Calculated properties

silicon dangling bond backed by one atom each of germanium, oxygen and silicon with added bromine close to where HfO2/SiO2 meets Si0.75Ge0.25(001) strained to silicon, 0.6 Å from interface 1 into the Si0.75Ge0.25, whose upper (001) face abuts SiO2
functional: HSE06
remark: one site in one model; shallow levels aren't counted; a lower structure may be missing
charge state stable throughout the band gap of Si0.75Ge0.25: 0.00 e